Crystal & System & Theory & Remark & Result \\
\hline
one Ru atom filling a single Ir vacancy 0.8 Å beneath the Si-terminated (011) facet of IrSi & axes b < a < c & RPBE on rescaled rev-vdW-DF2 geometries & the same calculation in rev-vdW-DF2 missed its lab check on pure metals & substitution energy E$_{sub}$ (Ru on the Ir site, elemental solid reference states) 0.47 eV; segregation energy ΔE$_{seg}$ referenced to a like site 3.5 Å beneath the surface (negative values favour this site) 0.10 eV \\
Ag in place of one Ta atom 0.8 Å below the Si-terminated TaSi2(10-12) surface & - & RPBE on rescaled rev-vdW-DF2 geometries & the same calculation in rev-vdW-DF2 missed its lab check on pure metals & substitution energy E$_{sub}$ (Ag on the Ta site, elemental solid reference states) 1.83 eV; segregation energy ΔE$_{seg}$ referenced to a like site 4.2 Å beneath the surface (negative values favour this site) -1.87 eV \\
Sn in place of one Rh atom 0.7 Å below the stepped Rh(211) surface & - & rev-vdW-DF2 & this method missed its lab check on pure metals & substitution energy referenced to solid α-Sn and solid Rh -2.04 eV; segregation energy ΔE$_{seg}$ referenced to a like site 4.5 Å beneath the surface (negative values favour this site) -1.69 eV \\
one As-for-Si substitution 1.4 Å deep in NiSi$_2$(111) with Si termination & - & BEEF-vdW on rescaled rev-vdW-DF2 geometries & the same calculation in rev-vdW-DF2 missed its lab check on pure metals & substitutional impurity formation energy (μ_As set by gaseous AsH$_3$ minus 3/2 H$_2$, μ_Si by bulk solid Si) 0.31 eV; segregation energy ΔE$_{seg}$ referenced to a like site 4.6 Å beneath the surface (negative values favour this site) 0.19 eV \\
single Hf_Si defect 4.4 Å beneath the Si-terminated t-MoSi$_2$(112) surface & - & RPBE on rescaled rev-vdW-DF2 geometries & the same calculation in rev-vdW-DF2 missed its lab check on pure metals & substitution energy E$_{sub}$ (Hf on the Si site, elemental solid reference states) 1.16 eV \\
Ni substituting for one Al atom at a depth of 4.4 Å in Al/Ir-terminated IrAl(110) & - & BEEF-vdW on rescaled rev-vdW-DF2 geometries & the same calculation in rev-vdW-DF2 missed its lab check on pure metals & substitution energy relative to bulk Al and ferromagnetic bulk Ni 2.26 eV \\
substitutional Cl at a site 2.1 Å below the Mo(110) surface & - & BEEF-vdW on rescaled rev-vdW-DF2 geometries & the same calculation in rev-vdW-DF2 missed its lab check on pure metals & E$_{sub}$ (Cl from HCl(g) − ½H$_2$(g), Mo to Mo(s)) 3.98 eV; segregation energy ΔE$_{seg}$ referenced to a like site 4.4 Å beneath the surface (negative values favour this site) 0.06 eV \\
S in place of one Co atom 4.3 Å below the Co/Si-terminated CoSi(100) surface & S relaxes off the site & rev-vdW-DF2 & this method missed its lab check on pure metals; the clean slab may be magnetic & E$_f$(S_Co) referenced to H$_2$S(g) − H$_2$(g) and to FM bulk Co 4.09 eV \\
one Cu atom filling a single Co vacancy 0.7 Å beneath the Si-terminated (111) facet of CoSi$_2$ & - & BEEF-vdW on rescaled rev-vdW-DF2 geometries & the same calculation in rev-vdW-DF2 missed its lab check on pure metals; the thin clean slab is slightly more stable with its upper planes slid & substitution energy of Cu for Co relative to solid Cu and ferromagnetic bulk Co 0.94 eV; segregation energy ΔE$_{seg}$ referenced to a like site 3.8 Å beneath the surface (negative values favour this site) -0.50 eV \\
substitutional Hf at a site 2.5 Å below the Cu(110) surface & - & BEEF-vdW on rescaled rev-vdW-DF2 geometries & the same calculation in rev-vdW-DF2 missed its lab check on pure metals & substitution energy E$_{sub}$ (Hf on the Cu site, elemental solid reference states) 0.06 eV; segregation energy ΔE$_{seg}$ referenced to a like site 3.7 Å beneath the surface (negative values favour this site) -0.29 eV \\
In in place of one W atom 5.1 Å below the Si-terminated tetragonal WSi2(112) surface & - & RPBE on rescaled rev-vdW-DF2 geometries & the same calculation in rev-vdW-DF2 missed its lab check on pure metals & substitutional impurity formation energy (μ_In set by gaseous InH$_3$ minus 3/2 H$_2$, μ_W by bulk solid W) 2.44 eV \\
substitutional P at the Si site 4.2 Å below the Si-terminated (011) surface of MnP-type RhSi & axes b < a < c & r²SCAN+rVV10 on rescaled rev-vdW-DF2 geometries & the same calculation in rev-vdW-DF2 missed its lab check on pure metals & substitutional impurity formation energy (μ_P set by gaseous PH$_3$ minus 3/2 H$_2$, μ_Si by bulk solid Si) -0.03 eV \\
Mo in place of one Nb atom 3.3 Å below the Si-terminated NbSi2(10-12) surface & - & r²SCAN+rVV10 on rescaled rev-vdW-DF2 geometries & the same calculation in rev-vdW-DF2 missed its lab check on pure metals & substitution energy E$_{sub}$ (Mo on the Nb site, elemental solid reference states) 0.34 eV; segregation energy ΔE$_{seg}$ referenced to a like site 4.1 Å beneath the surface (negative values favour this site) -0.03 eV \\
substitutional Mg on the Ta site in amorphous Cu$_{50}$Ta$_{50}$ & mean over sites & PBEsol on r²SCAN geometries & not checked against measurements; a learned potential made the glass; only 2 sites gave a value & substitution energy relative to bulk Mg and bulk Ta 0.75 eV \\
W substituting for one Ta atom in the first layer of the Ta(110) surface & - & BEEF-vdW on rescaled rev-vdW-DF2 geometries & the same calculation in rev-vdW-DF2 missed its lab check on pure metals & substitution energy E$_{sub}$ (W on the Ta site, elemental solid reference states) 0.17 eV; segregation energy ΔE$_{seg}$ referenced to a like site 4.6 Å beneath the surface (negative values favour this site) 0.37 eV \\
substitutional Sn at a site 0.7 Å below the Ru(10$\bar{1}$0) surface & Sn relaxes off the site & RPBE on rescaled rev-vdW-DF2 geometries & the same calculation in rev-vdW-DF2 missed its lab check on pure metals & substitution energy referenced to solid α-Sn and solid Ru -1.18 eV; segregation energy ΔE$_{seg}$ referenced to a like site 4.6 Å beneath the surface (negative values favour this site) -2.04 eV \\